Simulation summary

Hf2SbSe2 [R-3m]; r2SCAN+rVV10; E_exf 20.6 meV/Å^2; E_exfol/atom 53 meV atom⁻¹; monolayer DOS at EF 0.40 per eV per atom; Φ_monolayer 4.58 eV; single-layer thickness (outermost atoms, center to center) 6.57 Å
monoclinic HZO (HfZrO4) [Pc], lanthanum at the zirconium position (La_Zr), ordered alloy structure; PBE0; ε(0/-) − Ev 1.12 eV
tetragonal Co2MgSi(110) [P4/mmm], top layer Co2MgSi, then Co2MgSi; DFT (r2SCAN); specific surface energy 1.71 J m-2
rhombohedral DyGeI2Tm [R3m]; r2SCAN+rVV10; ΔEf -1.42 eV per atom
monoclinic GeNb2Te4 [P2_1/c], hydrogen interstitial (H_i); r2SCAN+rVV10 with HSE06 band edges; ε(+/0) − Ev 0.04 eV; Ec − ε(+/0) 0.20 eV
tetragonal In8RhU2(113) [P4/mmm], top layer 2 In, then UIn; DFT (r2SCAN); site-projected magnetic moment of the outermost U atoms 2.77 μ_B
monoclinic Cu3OPSe3 [Cm], magnesium at the copper position (Mg_Cu), 4b lattice site, (x, y, z) = (0.17, 0.28, 0.59), growth limit where this defect forms most easily; r2SCAN with HSE06 band edges; defect formation energy of the +1 charge state for EF at the valence band edge 3.26 eV; defect formation energy of the -1 charge state for EF at the valence band edge 4.93 eV
cubic AlAs8Ga7(100) [F-43m], top layer half a layer of Ga, then 4 As; DFT (r2SCAN); isotropic surface stress f (tensile positive) -0.2 N/m